Computed values

PuTe(110) surface in Fm-3m, 6.5 Å slab
functional: HSE06
mean density of states in a window of roughly ±0.2 eV centred on EF: 0.383 states/eV per atom
spin polarization ratio near the Fermi energy: 92.23 %
maximum site-projected spin moment: 5.534 μ_B

Zr8C3N2 in C2/m, (110) surface, 5.6 Å film
functional: HSE06
mean density of states in a window of roughly ±0.2 eV centred on EF: 0.659 states/eV per atom

2H-NbTe2
functional: r2SCAN+D3(BJ)
mean density of states in a window of roughly ±0.2 eV centred on EF: 0.900 states/eV per atom

YPt4Ge, (001) film, about 14 Å thick (on the ordered crystal's own axes), with Sc for the outermost Y
functional: HISS
mean density of states in a window of roughly ±0.2 eV centred on EF: 0.294 states/eV per atom